## amorphous gallium zinc oxide with an atomic Ga:Zn ratio of 5:1, Ga atom (neighbours O at 1.82, 1.84 and 1.85 Å; H at 1.62 Å; nearest metal Ga at 3.11 Å; 1.62 Å from the defect) at an O vacancy holding one H (charge -1; as H on metal; the missing O was bonded to 3 Ga; nearest metals Ga at 1.8 Å, Ga at 1.8 Å, Ga at 2.5 Å, Ga at 3.4 Å and Ga at 3.7 Å)
HSE06 ΔSCF on r2SCAN geometries results
remark: not checked against measurements; a learned potential made the glass; metals trap two of the electrons; without the cell's charged background, about 0.2 eV higher per unit of positive charge
Ga 2p core-level binding energy shift relative to the Ga average in the defect-free film: -0.04 eV

## a-Ga2O3, nearest metal to an H on metal at an O vacancy holding one H (charge +1)
r2SCAN ΔSCF results
remark: not checked against measurements; a learned potential made the glass; without the cell's charged background, about 0.2 eV higher per unit of positive charge; some sites include a lasting rearrangement of the glass
average Ga 2p chemical shift at 24 gallium sites from the mean gallium binding energy in the defect-free film: 0.16 eV
ΔE_B(Ga 2p) relative to the Ga average in the defect-free film (minimum of 24 Ga sites): -0.32 eV
ΔBE(Ga 2p) relative to the Ga mean in the defect-free film (max of 24 Ga sites): 0.62 eV
Ga 2p core-level binding energy shift relative to the Ga average in the defect-free film, averaged over the 14 sites bonded to 3 O and 1 H: 0.12 eV
Ga 2p core-level binding energy shift relative to the Ga average in the defect-free film, averaged over the 10 sites bonded to 4 O and 1 H: 0.21 eV